- Ba₄PtCu₃ (Pmm2): r2SCAN ωp 3.09 eV, vF,rms 3.93 ×10⁵ m/s, resistivity–mean free path product (ρλ) 22.5 ×10⁻¹⁶ Ω m², minimum unscreened plasma frequency 2.08 eV, highest plasma frequency ωp in any direction 3.80 eV, ρλ product along the best axis 16.9 ×10⁻¹⁶ Ω m²
- antiperovskite Co3SnC (Pm-3m): r2SCAN n(C 2p) per atom summed over filled states 3.5, occupied C 2p band center relative to the Fermi level -5.86 eV
- SrRh₂Zn₂B (P4/mmm): r2SCAN interband part of Im ε(ω) at a photon energy of 3 eV 11, interband part of Im ε(ω) at a photon energy of 5 eV 4.6
- C19H15O2P (P-1): r2SCAN+rVV10 conduction-band effective mass 12.00 m_0
- PrNdO₂Cl₂ (P4mm): r2SCAN hole effective mass mh* in the (001) plane 1.9 m_0, m*h,∥c 8.0 m_0
- CsRbTlBi (Imm2): r2SCAN+rVV10 principal EFG component Vzz at the Cs site 7.71 ×10²¹ V/m², asymmetry parameter of the electric field gradient at Cs 0.32, Cs quadrupolar coupling constant CQ (absolute value) 0.639 MHz, highest nuclear quadrupole resonance frequency of cesium 0.136 MHz, principal EFG component Vzz at the Rb site -1.19 ×10²¹ V/m², asymmetry parameter of the electric field gradient at Rb 0.20
- Y₄Ga₂N (I4/mmm): r2SCAN N quadrupolar coupling constant CQ (absolute value) 1.85 MHz, highest nuclear quadrupole resonance frequency of nitrogen 1.39 MHz
- Ca₂MnSi₂ (C2/m): r2SCAN volume 21.6 Å³/atom
- CsPdTc2O8 (C2/m): r2SCAN local magnetic moment on Pd 0.65 μB
- SrRhAl₅ (P4/mmm): r2SCAN real part of the dielectric constant at a wavelength of 633 nm -0.68, imaginary part of the relative permittivity at 633 nm 24
- Y₄NiGa (P2₁/m): r2SCAN ωp 1.56 eV, vF,rms 1.74 ×10⁵ m/s, resistivity–mean free path product (ρλ) 39.4 ×10⁻¹⁶ Ω m², minimum unscreened plasma frequency 1.06 eV, highest plasma frequency ωp in any direction 1.99 eV, ρλ product along the best axis 28.2 ×10⁻¹⁶ Ω m²
- SrLaAuTe₃ (Pnma): r2SCAN+rVV10 energy above the convex hull 44 meV atom⁻¹, cohesive energy (E_coh) 4.37 eV atom⁻¹, D_calc 6.94 g/cm³, energy of formation including the spin-orbit interaction -1.448 eV atom⁻¹
- La₂Ir₂Ga (C2/c): r2SCAN Ga quadrupolar coupling constant CQ (absolute value) 21.7 MHz, highest nuclear quadrupole resonance frequency of gallium 10.9 MHz
- Li₂PdPtH₆ (R-3): r2SCAN average volume of lithium atoms by Bader partitioning 3.9 Å3, average volume of palladium atoms by Bader partitioning 20.3 Å3, average volume of platinum atoms by Bader partitioning 22.7 Å3, average volume of hydrogen atoms by Bader partitioning 5.8 Å3
- Ni₃Ge (Pmmn): r2SCAN interband part of Im ε(ω) at a photon energy of 0.5 eV 79, interband part of Im ε(ω) at a photon energy of 0.75 eV 44, interband part of Im ε(ω) at a photon energy of 1 eV 34, interband part of Im ε(ω) at a photon energy of 1.25 eV 29, interband part of Im ε(ω) at a photon energy of 1.5 eV 25, interband part of Im ε(ω) at a photon energy of 2 eV 17
- Y3Cu2Ag4 (C2/m): r2SCAN first-neighbor distance r(Cu–Ag) 2.57 Å, first-neighbor distance r(Y–Cu) 3.03 Å
- SmFeB₄ (Pbam): r2SCAN reflectivity (450 nm) 40 %, reflectivity (550 nm) 43 %, reflectivity (633 nm) 46 %, reflectivity (650 nm) 46 %
- YPaPu₂N₄ (P2/m): r2SCAN first-neighbor distance r(Pa–N) 2.35 Å, first-neighbor distance r(Y–N) 2.43 Å, first-neighbor distance r(Pu–N) 2.52 Å
- beta-chromium arsenate: r2SCAN+U electron m* (∥ c) 1.2 m_0, b-axis electron effective mass 1.4 m_0, me* along a 4.0 m_0
- Ta₂Ru₅CuB₂ (P4/mbm): r2SCAN interband part of Im ε(ω) at a photon energy of 0.5 eV 38, interband part of Im ε(ω) at a photon energy of 0.75 eV 33, interband part of Im ε(ω) at a photon energy of 1 eV 31, interband part of Im ε(ω) at a photon energy of 1.25 eV 22, interband part of Im ε(ω) at a photon energy of 1.5 eV 30, interband part of Im ε(ω) at a photon energy of 2 eV 26
- CrUSe₄ (P2/m): r2SCAN+rVV10 conduction-band effective mass 5.40 m_0
- CaMgCo₂F₈ (Cmmm): r2SCAN+U shifted to the HSE06 gap long-wavelength refractive index 1.47, high-frequency dielectric constant 2.16, refractive index at 589 nm 1.48, long-wavelength birefringence 0.026, optical anisotropy Δn (589 nm) 0.027, Abbe number 84
- CsTaVS₅ (P-1): r2SCAN+rVV10 conduction-band effective mass 2.90 m_0
- BaCl₂·H₂O (Pnma): HSE06 calculated direct gap Eg^dir 6.61 eV, bandgap calculated with spin–orbit coupling (SOC) 6.58 eV